Al2O3: the α-Al2O3(0001) surface with 1 F, 1 O and 1 H added, structure 36c0da
functional: DFT-r2SCAN
net change in energy since the start: 0.13 eV